- amorphous WO3 with 4.1 OH/nm² (model of the native oxide on W), reaction O-H* + Mo(C6H6)2 → O-Mo(C6H6)(C6H6·H)*, 1.46 nm² cell: r²SCAN+rVV10 (remark: one patch of a glass that a learned potential made) bond distance of the new H-C bond in the final state 1.09 Å, bond distance of the new Mo-O bond in the final state 2.15 Å